According to PBEsol+DMFT, FePd6Hg in P4/mmm has a calculated band-gap energy of 0.0 eV.
According to HSE06 hybrid DFT, CuRh3Sc4(110) surface in P4/mmm (4.5 Å thick layer) has a calculated band-gap energy of 0.0 eV.